DFT results

| Crystal | System | Theory | Remark | Adsorption energy before reaction (negative if bound) [eV] | Reaction energy (from the separated reactants to the product, at the best site found) [eV] |
|---|---|---|---|---|---|
| clean Si(001)-2×1 at an in-plane strain of −3.0% | reaction Si2H6(g) → SiH3* + SiH3* (dissociative adsorption; the two halves go to facing atoms of two dimer rows) at whichever two nearby dimer atoms give the lowest path (bare Si and bare Si), 2.22 nm² cell | rev-vdW-DF2//r2SCAN+rVV10 | not checked against measurements | -0.60 | -2.31 |